DFT results

We ran DFT (PBE) on ZrSiC2 (space group P6_3mc, No. 186) and found that its calculated electronic band gap is 0.87 eV.